Calculated properties

Formula, Space group, Theory, Bulk modulus [GPa]
monoclinic SrCa(O2)2, No. 5, DFT (r2SCAN), 86